First-principles data

formula  space group  functional  remark  magnetization M [μB per atom]  experiment
LiPbI₃ (lithium lead iodide)  P2₁/m  DFT-r2SCAN  -  0.0  -
FeAlO₃ (iron aluminum oxide)  R-3  r2SCAN+U  -  0.0  FeAlO3 (orthorhombic, Pna21): saturation moment per atom 0.08 μB (powder, approximate, spontaneous magnetization per Fe)
Nb2MoO8  P1  DFT-HSE06  -  0.0  -
AgMo2SbO8  C2/m  r2SCAN+rVV10  -  0.0  -
Cs₃In₂I₇ (cesium indium iodide)  I4/mmm  r2SCAN+rVV10  -  0.0  -
MgAgSb  I-4c2  r2SCAN+rVV10  -  0.0  -
Zn4TeSe2S  I-42m  DFT-HSE06  -  0.0  -
Sc-Zr-Cu compound Sc₅ZrCu₄  P4/mmm  DFT-r2SCAN  the magnetic order is undecided  0.0  -
Sr₁₁CdV₂₄O₇₂ (strontium cadmium vanadium oxide)  Pm  DFT-r2SCAN  -  0.0  -
Ba₄PtO₆ (barium platinum oxide)  R-3c  r2SCAN+rVV10  -  0.0  -
Ca2CeO4  Pbam  DFT-HSE06  -  0.0  -
Mn-Co compound Mn₃Co  Cmcm  DFT-r2SCAN  -  1.1  -
LiIn₂S₃Br  Ima2  r2SCAN+rVV10  -  0.0  -
LaSe₂S  Cmcm  r2SCAN+D4  -  0.0  -
Zr₅Se₄ (zirconium selenide)  I4/m  DFT-r2SCAN  -  0.0  -
Sr₃In₂P₄ (strontium indium phosphide)  Pnnm  r2SCAN+rVV10  -  0.0  -